Simulation summary

Formula & Symmetry & Case & Method & Remark & Result \\
\hline
structurally rearranged fluorine-bearing amorphous Al2O3 with 1.8 oxygen atoms per square nanometer each replaced by 2 F & - & surface area of 1.11 nm² per cell & HSE06//r2SCAN+rVV10 & a rebuilt layer, which a real surface needn't reach; one patch of a glass that a learned potential made & E_VBM − E_vac for the upper half of the slab -9.93 eV; LUMO level of the upper half of the slab relative to vacuum -3.42 eV \\
amorphous In2O3 (a-In2O3) & - & O atom (bonded to 4 In; 3.22 Å from the defect) at interstitial H (charge -1; as H on metal; nearest metals In at 1.8 Å, In at 2.0 Å, In at 2.8 Å, In at 3.2 Å and In at 3.3 Å) & HSE06 on r2SCAN geometries & such values missed their lab check; a learned potential made the glass; usually not the lowest form at this charge & ¹⁷O C_Q 1.90 MHz \\
Al/o-ZrO2/Al stack in short circuit ((001)-oriented Pca2_1 film, (111)-oriented metal) & - & 8 cation planes thick, fcc Al strained to fit the film, abrupt single-domain model, polarization counted from cubic fluorite, planes counted from the interface that the polarization points away from & r2SCAN+rVV10 & not checked against measurements; the electrode is strained by up to 6.5% & out-of-plane component of the cation–anion relative polar displacement for cation layer 2 0.30 angstrom; out-of-plane component of the cation–anion relative polar displacement for cation layer 3 0.31 angstrom; out-of-plane component of the cation–anion relative polar displacement for cation layer 4 0.31 angstrom; out-of-plane component of the cation–anion relative polar displacement for cation layer 5 0.31 angstrom; out-of-plane component of the cation–anion relative polar displacement for cation layer 6 0.31 angstrom; out-of-plane component of the cation–anion relative polar displacement for cation layer 7 0.31 angstrom \\
Co(CO)3(NO) on Ru(0001) with every fcc hollow filled by H & - & associative (non-dissociative) adsorption at 0.99 nm⁻² & r2SCAN+rVV10 & at best metastable, as a reacted form is lower in r2SCAN+rVV10 & deformation energy of the surface 0.00 eV; adsorbate preparation energy 0.00 eV; E_int between the deformed adsorbate and surface -0.49 eV; ΔEc,nl on adsorption (nonlocal dispersion term) -0.39 eV \\
Ba2Nb5O9 & P4/mmm & r2SCAN structure & r2SCAN + Boltzmann transport with a constant mean free path & this method missed its lab check; so anisotropic that a polycrystal's value can lie far from the mean & ordinary low-field Hall coefficient RH for B ∥ a at 295 K (negative for electrons) -2.99 ×10⁻¹⁰ m³/C; initial slope dρ_H/dB of the ordinary Hall resistivity at 295 K for B ∥ c (negative if electron-like) -4.09 ×10⁻¹⁰ m³/C; ordinary RH at 295 K (low-field limit, directional average, negative if electron-like) -3.35 ×10⁻¹⁰ m³/C \\
In-Ga-Zn oxide (amorphous, 1:1:2 metal atomic ratio) & - & Zn atom (bonded to 4 O; 3.10 Å from the defect) at interstitial H (charge -1; as a hydroxyl; nearest metals Ga at 2.5 Å, In at 2.7 Å, Ga at 2.8 Å, In at 3.0 Å and Zn at 3.1 Å) & LAK on r2SCAN geometries & such values missed their lab check; a learned potential made the glass; the structure isn't a minimum in HSE06; metals trap two of the electrons, and in HSE06 such forms are almost never as stable as charge +1; includes a lasting rearrangement of the glass & nuclear quadrupole coupling constant C_Q of ⁶⁷Zn 35.3 MHz \\
interstitial H near the interface of HfO2/SiO2 on Si0.5Ge0.5(001) strained to Si & - & 6.7 Å into the Si0.5Ge0.5 from interface 1, the upper (001) face of Si0.5Ge0.5 against SiO2, bonded to 1 Ge + 1 Si at charge +1, bonded to 1 Si at charge -1 & TASK & one site in one model; a metastable level in HSE06; includes a wider rearrangement of the stack; its depth differs with its charge; the same calculation in HSE06 missed its lab check & (+1/0) charge transition level above the VBM of Si0.5Ge0.5 0.39 eV \\
HfI4 adsorbed on bare TiSi2(001), Strukturbericht type C54 & - & associative (non-dissociative) adsorption at 0.64 nm⁻² & r2SCAN+rVV10 & not checked against measurements; the thin slab distorts; the surface is metastable, as it has a lower form & adsorption energy E_ads (negative = exothermic) -4.85 eV \\
2H-MoS2 & - & potassium on the molybdenum site & HSE & not converged with the cell's size; a lower state may be missing & zero-phonon line energy E_ZPL for capture of an electron by the defect with charge -1 0.80 eV; structural relaxation energy after a defect of charge -1 captures an electron 0.19 eV; average phonon energy for electron capture in charge state -1 23 meV; lower bound on the Huang–Rhys factor S for electron capture in charge state -1 8.1; classical electron capture barrier ΔEb (initial charge -1) 0.51 eV; emission peak energy for radiative electron capture in charge state -1 0.61 eV \\
β-Si3N4 & P63/m & interstitial H next to interstitial H, in its lowest form at each charge & r²SCAN & the pair may not be bound; not checked against measurements & defect relaxation volume in charge state -2 at EF = E_VBM 8.3 Å^3; trace of the relaxation volume tensor for q = -2, EF at the CBM 3.7 Å^3; rate of change of the formation energy with equibiaxial tensile strain in (001), charge -2, Fermi level at the top of the valence band -306 meV/%; strain sensitivity of the defect formation energy under [100] uniaxial tensile stress, signed minimum over orientations (q = -2, Fermi level at VBM) -109 meV/%; max. dE_f/dε over orientations (uniaxial stress ∥ [100], tensile ε > 0, q = -2, EF = E_VBM) -51 meV/% \\
initially bare Mo(100), after adsorbing 15.2 Cl per nm² & - & reaction HCl(g) → Cl(surface) + 1/2 H2(g), 0.79 nm² cell & r2SCAN+rVV10 & this method missed its lab check; a rebuilt layer, which a real surface needn't reach; r2SCAN+rVV10's magnetism here may be an artefact & coverage-averaged reaction energy, 0 → this coverage -1.43 eV \\
the second intermediate in the aqueous cleavage of the Hf-O bond of Hf(OH)3-OSi(OH)3 (a cluster model of a silicate of Hf) by HF with H3O⁺ & - & 3 further explicit waters, etchant at 1 mol/L, its parts already together, a path on which the metal first binds the new group; at this point: with the bond whole and a new group other than water on the metal & B3LYP-D4/C-PCM & - & length of the Hf–O bond to the leaving group 2.286 angstrom; hafnium–fluorine distance in the new bond 1.976 angstrom; angle θ between the newly formed bond and the bond to the leaving group (LG) 166 ° \\